DFT results

Crystal, Symmetry, Functional, Remark, Result
Mn2FeGaO6, P1, r2SCAN+U and HSE06, signs depend on the cell's orientation, e21 component of the piezoelectric stress tensor 0.45 C m⁻²; e22 component of the piezoelectric stress tensor 0.00 C m⁻²; e23 component of the piezoelectric stress tensor 0.32 C m⁻²; e24 component of the piezoelectric stress tensor -0.97 C m⁻²; e25 component of the piezoelectric stress tensor 0.01 C m⁻²; e26 component of the piezoelectric stress tensor 0.01 C m⁻²
MgHg2S3, Imm2, r2SCAN+rVV10 and r2SCAN, signs depend on the cell's orientation, e15 component of the piezoelectric stress tensor -0.59 C m⁻²; e24 component of the piezoelectric stress tensor 0.55 C m⁻²; e31 component of the piezoelectric stress tensor -0.58 C m⁻²; e32 component of the piezoelectric stress tensor 0.52 C m⁻²; e33 component of the piezoelectric stress tensor 0.06 C m⁻²
ordered ZnTe0.5Se0.5, P-4m2, r2SCAN+rVV10 and r2SCAN, signs depend on the cell's orientation, e15 component of the piezoelectric stress tensor -0.02 C m⁻²; e31 component of the piezoelectric stress tensor -0.03 C m⁻²
Hf3Pd4Bi4, I-42m, DFT (r2SCAN), signs depend on the cell's orientation, e14 component of the piezoelectric stress tensor 0.10 C m⁻²; e36 component of the piezoelectric stress tensor 0.09 C m⁻²
rambergite (manganese sulfide), -, r2SCAN and HSE06, signs depend on the cell's orientation, e15 component of the piezoelectric stress tensor -0.10 C m⁻²; e31 component of the piezoelectric stress tensor -0.18 C m⁻²; e33 component of the piezoelectric stress tensor 0.27 C m⁻²
Mg2RuO4, P4122, r2SCAN and PBEsol+U, signs depend on the cell's orientation, e14 component of the piezoelectric stress tensor 0.02 C m⁻²
tungsten oxytetrabromide, I4, r2SCAN+rVV10 and r2SCAN, signs depend on the cell's orientation, e14 component of the piezoelectric stress tensor 0.00 C m⁻²; e15 component of the piezoelectric stress tensor 0.05 C m⁻²; e31 component of the piezoelectric stress tensor 0.00 C m⁻²; e33 component of the piezoelectric stress tensor 2.06 C m⁻²
kalsilite (KAlSiO4), P6_3, DFT (r2SCAN), signs depend on the cell's orientation, e14 component of the piezoelectric stress tensor 0.16 C m⁻²; e15 component of the piezoelectric stress tensor -0.06 C m⁻²; e31 component of the piezoelectric stress tensor 0.00 C m⁻²; e33 component of the piezoelectric stress tensor -0.40 C m⁻²
FePdTeO6, P4_2nm, PBEsol+U, signs depend on the cell's orientation, e15 component of the piezoelectric stress tensor 0.24 C m⁻²; e31 component of the piezoelectric stress tensor 0.40 C m⁻²; e33 component of the piezoelectric stress tensor -0.48 C m⁻²
CsSi(P2O7)F, P2_1, DFT (r2SCAN), signs depend on the cell's orientation, e34 component of the piezoelectric stress tensor -0.17 C m⁻²; e36 component of the piezoelectric stress tensor -0.02 C m⁻²
Ca4Bi6O13, Amm2, DFT (r2SCAN), signs depend on the cell's orientation, e15 component of the piezoelectric stress tensor -0.01 C m⁻²; e24 component of the piezoelectric stress tensor -0.49 C m⁻²; e31 component of the piezoelectric stress tensor 0.51 C m⁻²; e32 component of the piezoelectric stress tensor -0.91 C m⁻²; e33 component of the piezoelectric stress tensor -0.43 C m⁻²
Ba2Ti6O11N2, Cm, DFT (r2SCAN), signs depend on the cell's orientation, e31 component of the piezoelectric stress tensor 0.47 C m⁻²; e32 component of the piezoelectric stress tensor 0.36 C m⁻²; e33 component of the piezoelectric stress tensor 0.46 C m⁻²; e35 component of the piezoelectric stress tensor 0.01 C m⁻²